formula & case & method & remark & partial charge of the attacked selenium from Bader analysis [e] & Bader charge on the leaving Se atom [e] & Bader charge of the molecule-derived S [e] & Bader charge of the transferred hydrogen [e] \\
\hline
GeSe$_2$ with an amorphous structure & reaction Se-Se + H2S → Se-SH + H-Se of one molecule with one Se-Se bond, at one 2.36 Å bond picked as typical, with the attacked Se bonded to 1 Se and 1 Ge, and the leaving Se to 1 Ge and 1 Se at an angle of 98° to the bond, in the product & r²SCAN+rVV10 & a learned potential made the glass & -0.08 & -0.16 & -0.13 & -0.04 \\